BeTe2Zn (100) (Pmn21, No. 31) was studied in DFT-r2SCAN, where its ionisation energy equals 5.55 eV. Mg2O3Zn (110) (I4/mmm, No. 139) was studied in DFT-r2SCAN, where its ionisation energy equals 5.00 eV. Within DFT-r2SCAN, Be3Te4Zn (102) (I-42m, No. 121) is found to have an ionisation energy of 5.52 eV. Within r2SCAN+rVV10, GeScSe3 (0001) (R-3, No. 148) is found to have an ionisation energy of 6.38 eV. The (001) facet of rorisite (CaClF) was studied in DFT-r2SCAN, where its ionisation energy equals 8.40 eV. AgBiNa11Nb3O16 (010) (Cm, No. 8) was studied in DFT-r2SCAN, where its ionisation energy equals 2.94 eV. Ca2MgTe3 (310) (Cmc21, No. 36) was studied in r2SCAN+rVV10, where its ionisation energy equals 5.39 eV. cubic MgO2 (100) was studied in DFT-r2SCAN, where its ionisation energy equals 5.93 eV. When the (100) surface of Si (Fd-3m) is measured, the ionisation energy is 5.11 eV (single crystal, (100) face, photoelectric yield threshold). diamond cubic Si (100) (Fd-3m, No. 227) was studied in DFT-r2SCAN, where its ionisation energy equals 5.12 eV. The (01-12) surface of KTh2(PO4)3 (R-3c) was studied in DFT-r2SCAN, where its ionisation energy equals 6.57 eV. BaFGdO2 (121) (Imma, No. 74) was studied in DFT-r2SCAN, where its ionisation energy equals 4.71 eV. Within DFT-r2SCAN, GaLi7Nb2O10 (01-1) (P-1, No. 2) is found to have an ionisation energy of 5.97 eV. The (10-1) surface of Y2GeO5 (C2/c) was studied in DFT-r2SCAN, where its ionisation energy equals 7.17 eV. N2NaTa (10-14) (R-3m, No. 166) was studied in DFT-r2SCAN, where its ionisation energy equals 4.22 eV. The (11-20) surface of Zn2TeSe (R3m) was studied in r2SCAN+rVV10, where its ionisation energy equals 5.53 eV. Within DFT-r2SCAN, alpha-O8P2Sr3 (0001) is found to have an ionisation energy of 4.60 eV. Within r2SCAN+rVV10, AcP (100) (Fm-3m, No. 225) is found to have an ionisation energy of 3.73 eV. ordered AuGa0.5Al0.5O2 (10-10) (P-3m1, No. 164) was studied in DFT-r2SCAN, where its ionisation energy equals 4.92 eV. Within r2SCAN+rVV10, As3GeNaSi2 (101) (Pnma, No. 62) is found to have an ionisation energy of 4.86 eV. Nb2O7Sn2 (100) (C2/c, No. 15) was studied in r2SCAN+rVV10, where its ionisation energy equals 5.50 eV. Within r2SCAN+rVV10, the (0001) surface of PbSbTeSeI (P321) is found to have an ionisation energy of 5.70 eV. FLaTe (10-10) (P63/mmc, No. 194) was studied in r2SCAN+rVV10, where its ionisation energy equals 4.72 eV. Ca12NaSbSn4Te18 (110) (P4mm, No. 99) was studied in DFT-r2SCAN, where its ionisation energy equals 4.21 eV. The (10-10) surface of TlAl3Mo3O11 (P63mc) was studied in DFT-r2SCAN, where its ionisation energy equals 5.02 eV. Within DFT-r2SCAN, BLiO2 (110) (I-42d, No. 122) is found to have an ionisation energy of 6.80 eV. Within r2SCAN+U+rVV10, F4Ti (101) (I41/a, No. 88) is found to have an ionisation energy of 10.84 eV. Within DFT-r2SCAN, ordered Mg0.25Cd0.5Zn0.25Te (114) (P-4m2, No. 115) is found to have an ionisation energy of 5.63 eV. CuO6Sr2V (210) (Fm-3m, No. 225) was studied in DFT-r2SCAN, where its ionisation energy equals 5.54 eV. The (001) surface of Ba2Ca3Si2N6 (P-1) was studied in DFT-r2SCAN, where its ionisation energy equals 2.00 eV. The (100) surface of AlF3 (Fd-3m) was studied in DFT-r2SCAN, where its ionisation energy equals 10.19 eV. Within r2SCAN+U, LiNbO3-type NiO3Ti (11-20) is found to have an ionisation energy of 6.80 eV. Within DFT-r2SCAN, orthorhombic LaO3Y (010) is found to have an ionisation energy of 5.38 eV.